According to DFT-LDA, 6-layer WSe₂ stacked AbA BcB CaC BcB AbA BcB from bottom to top (sites lettered from the bottom, anions in capitals) (remark: not checked against measurements) has a fixed lattice constant (a = a_monolayer) of 3.252 Å, a potential step ΔV (upper minus lower vacuum) of -68.3 mV and a 2D polarization Pz (+z upward, normal to the layers) of -0.605 pC/m.
At the rev-vdW-DF2 level, a parallel bilayer of H-WTe2 on ZrS2 sliding from AbC AbA to AbC BcB stacking (sites lettered from the bottom, anions in capitals, strained to a common lattice) (remark: not checked against measurements) shows a lattice parameter a of 3.589 Å.
According to DFT-LDA, a bilayer of GaSe-type GaInTe2 (Te-Ga-In-Te from the bottom) on GaSe-type GaInTe2 (Te-In-Ga-Te from the bottom) sliding from AbbA BccB to AbbA CaaC stacking (sites lettered from the bottom, anions in capitals) (remark: not checked against measurements) has a fixed lattice constant (a = a_monolayer) of 4.118 Å, a change in the electrostatic potential offset (upper vacuum plateau minus lower) of 143.5 mV, a switchable 2D sheet polarization (half the size of the change in dipole per area normal to the plane) of 0.635 pC/m, a sliding activation barrier Ea of 27.44 meV per unit cell, an areal sliding energy barrier of 1.868 meV Å⁻² and a peak shear stress between the layers of 404 MPa.
At the r²SCAN+rVV10 level, an α-In2Se3-type monolayer of In2S2Se (S-In-S-In-Se from the bottom) (relaxed from a polar start, fourfold metal below and sixfold above) (remark: another form is lower than the polar one) shows a lattice parameter a of 3.930 Å.
At the optB86b-vdW level, 4-layer GaS with AbbA CaaC AbbA BaaB stacking (sites lettered from the bottom, anions in capitals) (remark: not checked against measurements) shows a fixed lattice constant (a = a_monolayer) of 3.592 Å, a potential step ΔV (upper minus lower vacuum) of 0.3 mV and a 2D polarization Pz (+z upward, normal to the layers) of 0.003 pC/m.
According to optB86b-vdW, an antiparallel bilayer of GaSe-type AlS on PtS2 sliding from AbC AccA to AbC BaaB stacking (sites lettered from the bottom, anions in capitals, strained to a common lattice) (remark: not checked against measurements) has a lattice parameter a of 3.553 Å, a change in the electrostatic potential offset (upper vacuum plateau minus lower) of -84.8 mV, a switchable 2D sheet polarization (half the size of the change in dipole per area normal to the plane) of 0.375 pC/m and a peak interlayer shear stress out of AbC AccA stacking of 404 MPa.
According to DFT-LDA, an Te/Te-interfaced GaSe-type Ga₂SeTe bilayer, atomic planes Se-Ga-Ga-Te-Te-Ga-Ga-Se from the bottom, sliding AbbA BccB to AbbA CaaC (sites lettered from the bottom, anions in capitals) (remark: not checked against measurements) has a fixed lattice constant (a = a_monolayer) of 3.865 Å, a change in the electrostatic potential offset (upper vacuum plateau minus lower) of 84.0 mV, a switchable 2D sheet polarization (half the size of the change in dipole per area normal to the plane) of 0.372 pC/m, a sliding activation barrier Ea of 19.19 meV per unit cell, an areal sliding energy barrier of 1.483 meV Å⁻² and a peak shear stress between the layers of 339 MPa.